First-principles data

Within hybrid DFT (HSE06), H interstitial in amorphous Ga2O3 (remark: a learned potential made the glass; the activation energy is too high, to judge by measurements) is found to have a standard deviation over samples of the barrier to long-range migration out of the deepest site, charge state +1 of 0.19 eV.